## Fe6Pt5Ni [Immm], (001) surface, 16.9 Å film
DFT-r2SCAN results
net magnetic moment: 1.80 μB per atom

## Fe₃Co₂Ni₃ [#99], (110)-oriented surface, slab thickness = 8.6 Å
GAM results
net magnetic moment: 1.78 μB per atom

## Ta₂Nb₅, (0001)-oriented slab, parent-cubic {111} orientation, thickness of about 13 Å, with replacement of the outermost tantalum by vanadium
HISS results
remark: doubtful: the result may owe much to the strain of another method's geometry
net magnetic moment: 0.17 μB per atom

## Cr₂AlC [#166], (112̄0)-oriented surface, slab thickness = 5.6 Å
DFT-HSE06 results
net magnetic moment: 1.32 μB per atom

## Pt2Ni5 [C2/m], (001) surface, 11.3 Å film
DFT-HSE06 results
remark: doubtful: the cells may be in different spin or electronic states, so their differences needn't come from the stated change
net magnetic moment: 0.83 μB per atom

## HfTi₂VO₈ [#71]
DFT-HSE06 results
net magnetic moment: 0.08 μB per atom

## PrSn₂ [#65]
SOGGA results
net magnetic moment: 0.74 μB per atom

## Ba₄Ca₂FeRuSe₁₂ [#12]
SOGGA results
net magnetic moment: 0.20 μB per atom

## MnAl2Ge [Cmcm], (001) surface, 7.9 Å film
DFT-r2SCAN results
net magnetic moment: 0.20 μB per atom

## Rb₂LiTiCl₆ [#164], (101̄0)-oriented surface, slab thickness = 6.0 Å
SOGGA results
net magnetic moment: 0.10 μB per atom

## Ti₃Co₂Cu [#164], (101̄0)-oriented surface, slab thickness = 10.9 Å
BEEF-vdW results
net magnetic moment: 0.04 μB per atom

## CsCoF₃ [#194]
r2SCAN+SOC results
net magnetic moment: 0.60 μB per atom